Computed values

Mo$_{2}$Ti$_{2}$S$_{5}$Te$_{3}$ (P3m1, #156) by HSE03 -> density of states within about 0.4 eV of the Fermi level 0.258 states/eV per atom